Calculated properties

formula, space group, method, remark, calculated bandgap [eV]
BaAgPoF, P4/nmm, HSE06, -, 1.68
Rb4CeDy3S8, #166, HSE06, 4f levels left out, 2.82
Sr2InHfO6, #14, r2SCAN, -, 0.00
CaAu2SnS4, I222, HSE06, -, 1.90
Ir2Pt, #139, HSE06, -, 0.00
HgMn5Br12, C2/m, HSE06, -, 3.21
TlFe2PdCl8, #12, HSE06, -, 1.56
Cr6O11, #2, HSE06, -, 0.16
GaTa2F11, Ibam, r2SCAN, -, 3.76
Y3NiRu2, #123, r2SCAN, -, 0.00
KBa2PaO5, #71, HSE06, -, 4.34
K3MgNp2O9, #164, HSE06, -, 2.17
Rb5PdAuO2, #123, HSE06, -, 0.66
CsUSe2, P63/mmc, HSE06, -, 0.67
LaW4O12, #229, HSE06, -, 0.00
Mo2Fe, #140, r2SCAN, -, 0.00